Task: estimate the r²SCAN result for a lead-for-indium substitution in InNb<sub>3</sub> (Pm-3n) (1 out of 8).
Answer: substitution energy 0.34 eV

Q: What does OFR2 give for pyrite-type RuO<sub>2</sub>?
A: The density of states within about 0.4 eV of the Fermi level is 0.533 states/eV per atom.

Q: What does PBEsol give for MoCoCa<sub>2</sub>O<sub>6</sub> (I4/m)?
A: The reflectance at 589 nm is 13.25 %, the refractive index at 589 nm is 2.068, the extinction coefficient at 589 nm is 0.351, the refractive index at 193 nm is 1.922 and the extinction coefficient at 193 nm is 0.957.

Task: estimate the SOGGA11 result for Co<sub>4</sub>RuZr (F-43m).
Answer: density of states within about 0.4 eV of the Fermi level 1.433 states/eV per atom, spin polarisation near the Fermi level -44.23 % and largest spin moment on one atom 1.441 μB

Q: What does r²SCAN give for a bismuth-for-cadmium substitution in SnCdCu<sub>2</sub>S<sub>4</sub> (Pmn2<sub>1</sub>) (1 out of 4)?
A: The lattice constant a is 7.926 Å, the lattice constant b is 6.661 Å, the lattice constant c is 6.541 Å, the mean distance from the doped site to its 4 nearest neighbours is 2.716 Å and the change in volume per atom is 1.792 %.

Task: estimate the r2SCAN+D3(BJ) result for the (100) surface of ScGeTaO<sub>6</sub> (P4<sub>2</sub>nm) (7.0 Å thick layer).
Answer: electron affinity 4.63 eV

Task: estimate the HSE06 result for GaCoMo<sub>4</sub>S<sub>8</sub> (F-43m).
Answer: largest spin moment on one atom 1.695 μB

Task: estimate the r²SCAN result for HgZn<sub>2</sub>Au<sub>2</sub>Y<sub>2</sub> (C2/m).
Answer: mean distance from Zn to its 5 nearest neighbours 2.649 Å and mean distance from Hg to its 5 nearest neighbours 2.914 Å

Task: estimate the HSE03+SOC result for a (11-20) surface slab of NiCo<sub>2</sub>Si<sub>3</sub> (approx. thickness: 8 Å, orientation: {110} (parent cubic basis)).
Answer: calculated band gap 0.00 eV

Task: estimate the PBEsol result for a (0001) surface slab of Ag<sub>2</sub>Pt<sub>3</sub> (roughly 12 Å in thickness, outermost Pt sites occupied by Ru).
Answer: calculated band gap 0.00 eV

Q: What does PBEsol give for Mg<sub>3</sub>BN<sub>3</sub> (P4/mmm)?
A: The bulk modulus is 119 GPa.

Task: estimate the HISS result for In<sub>11</sub>CdSc<sub>2</sub>Y<sub>2</sub> (Cm) (far configuration).
Answer: density of states within about 0.4 eV of the Fermi level 0.353 states/eV per atom

Q: What does r²SCAN give for a neutral Na vacancy in CsNaHgTe2 (C2/m) (30-atom cell)?
A: The net spin moment of the cell is 1 μB and the largest spin moment on one atom is 0.131 μB.

Q: What does HSE06 give for Co<sub>5</sub>Fe<sub>2</sub> (C2/m)?
A: The calculated band gap is 0.00 eV.

Task: estimate the r2SCAN+rVV10 result for a lead-for-tin substitution in SnCo<sub>2</sub>Mn (Fm-3m) (1 out of 8).
Answer: density of states within about 0.4 eV of the Fermi level 0.550 states/eV per atom, spin polarisation near the Fermi level -0.91 %, net spin moment of the cell 41.77 μB and largest spin moment on one atom 3.472 μB

Task: estimate the HSE06 result for the (11-20) surface of Ni<sub>2</sub>Y<sub>2</sub>Te (P-6m2) (4.0 Å thick layer).
Answer: calculated band gap 0.00 eV

Q: What does EAM (force field) give for the (10-11) surface of Cu<sub>2</sub>NiCo<sub>2</sub> (R-3m) (6.4 Å thick layer)?
A: The surface energy is 1.97 J/m2.

Task: estimate the r²SCAN result for the (100) surface of Ir<sub>2</sub>Fe (C2/m) (14.0 Å thick layer) (remark: not the ground state).
Answer: density of states within about 0.2 eV of the Fermi level 0.919 states/eV per atom, spin polarisation near the Fermi level 2.25 % and largest spin moment on one atom 3.200 μB

Task: estimate the vdW-DF3-opt1 result for ScPt5Sb (P4/mmm) (remark: doubtful: the average over energy may be far from the value at the Fermi level itself, and can even change the other way).
Answer: density of states within about 0.4 eV of the Fermi level 0.261 states/eV per atom

Q: What does PET-OMat-S (machine-learned potential) give for ZnSiCS (P3m1)?
A: The volume is 14.2 Å³/atom.

Q: What does AM05 give for a gallium-for-cadmium substitution (site 3 of 6) in Cd<sub>3</sub>SSe<sub>2</sub> (P3m1) (1 out of 18) (remark: doubtful: it includes the strain energy of another functional's geometry)?
A: The substitution energy is 0.68 eV.

Q: What does r2SCAN+D3(BJ)-ATM+SOC give for Ti4TaN4 (I4/m)?
A: The density of states within about 0.2 eV of the Fermi level is 0.391 states/eV per atom.

Task: estimate the vdW-DF-C09 result for Pt<sub>2</sub>Ir<sub>3</sub>La (P6/mmm).
Answer: density of states within about 0.4 eV of the Fermi level 0.855 states/eV per atom

Q: What does PBEsol+D3(BJ) give for a selenium-for-sulfur substitution in a sheet of BiInS (1 out of 12)?
A: The ionization energy is 4.76 eV.